{"compound": "the aqueous conversion of [NbO2(OH)3]²⁻ (distorted trigonal bipyramidal, singlet) to [NbO(OH)5]²⁻ (octahedral, singlet)", "system": "balanced by liquid water", "method": "r²SCAN-D4/SMD//B3LYP-D4 with no outer waters", "remark": "not checked against measurements", "ΔG° at 25 °C [kJ mol⁻¹]": 5.7}